Relaxed structures from a DFT study of CO adsorbed on Al-terminated RuAl(100) precovered with 5.6 I per nm²

They can include metastable forms and reference structures, such as a clean host or a free molecule. Learned potentials proposed many of the starting structures, and made any amorphous part.

A slab (Al48CI6ORu36), relaxed in rev-vdW-DF2 with the first 48 atoms held:
92
Lattice="10.7907 0 0 -4.1503 9.9606 0 0 0 25" pbc="T T F"
Al 0 0 6
Al 4.15 0.83 6
Al 8.3 1.66 6
Al 1.66 2.49 6
Al 5.81 3.32 6
Al -0.83 4.15 6
Al 3.32 4.98 6
Al 7.471 5.81 6
Al 0.83 6.64 6
Al 4.98 7.471 6
Al -1.66 8.3 6
Al 2.49 9.131 6
Ru 2.075 0.415 7.496
Ru 6.225 1.245 7.496
Ru -0.415 2.075 7.496
Ru 3.735 2.905 7.496
Ru 7.886 3.735 7.496
Ru 1.245 4.565 7.496
Ru 5.395 5.395 7.496
Ru -1.245 6.225 7.496
Ru 2.905 7.056 7.496
Ru 7.055 7.886 7.496
Ru 0.415 8.716 7.496
Ru 4.565 9.546 7.496
Al 0 0 8.993
Al 4.15 0.83 8.993
Al 8.3 1.66 8.993
Al 1.66 2.49 8.993
Al 5.81 3.32 8.993
Al -0.83 4.15 8.993
Al 3.32 4.98 8.993
Al 7.471 5.81 8.993
Al 0.83 6.64 8.993
Al 4.98 7.471 8.993
Al -1.66 8.3 8.993
Al 2.49 9.131 8.993
Ru 2.075 0.415 10.489
Ru 6.225 1.245 10.489
Ru -0.415 2.075 10.489
Ru 3.735 2.905 10.489
Ru 7.886 3.735 10.489
Ru 1.245 4.565 10.489
Ru 5.395 5.395 10.489
Ru -1.245 6.225 10.489
Ru 2.905 7.056 10.489
Ru 7.055 7.886 10.489
Ru 0.415 8.716 10.489
Ru 4.565 9.546 10.489
Al 4.138 0.831 11.98
Al 8.313 1.677 11.976
Al 1.671 2.479 11.98
Al 5.812 3.327 11.976
Al -0.848 4.137 11.972
Al 3.317 4.986 11.977
Al 7.443 5.83 11.999
Al 0.812 6.655 11.98
Al 4.989 7.467 12.01
Al -1.67 8.306 12.016
Al 2.511 9.115 11.975
Al -4.117 9.938 11.991
Ru 6.256 1.223 13.491
Ru -0.375 2.061 13.49
Ru 3.746 2.915 13.467
Ru 7.848 3.755 13.511
Ru 1.202 4.586 13.493
Ru -1.271 6.184 13.522
Ru 2.883 7.027 13.517
Ru 0.447 8.751 13.496
Ru 4.587 9.577 13.503
Ru 2.098 0.425 13.614
Ru 5.365 5.385 13.568
Ru 7.055 7.878 13.583
Al 4.188 0.868 14.903
Al 8.335 1.705 14.867
Al 1.701 2.549 14.876
Al 5.788 3.275 14.894
Al -0.876 4.091 14.876
Al 3.28 4.949 14.898
Al 0.781 6.686 14.883
Al 4.945 7.495 14.917
Al -1.609 8.266 14.895
Al 2.542 9.1 14.888
Al 6.641 9.954 14.9
Al 7.427 5.811 14.988
C -3.833 9.863 16.939
I 5.202 1.721 17.288
I 9.23 2.695 17.299
I 2.247 4.113 17.294
I -0.364 7.55 17.302
I 3.688 8.384 17.311
I 6.798 5.771 17.529
O -3.438 9.693 17.998
